Compound & Symmetry & Theory & Result \\
\hline
Ca$_{2}$Rh$_{2}$InSn$_{3}$ & Cm, monoclinic & DFT-r2SCAN & elastic constant (C46) 0.1 GPa \\
ζ-V$_{2}$O$_{5}$ & - & DFT-r2SCAN & elastic constant (C44) 41.1 GPa; elastic constant (C55) 30.8 GPa; elastic constant (C66) 40.4 GPa; elastic constant (C15) -1.4 GPa; elastic constant (C25) -20.7 GPa; elastic constant (C35) -23.6 GPa \\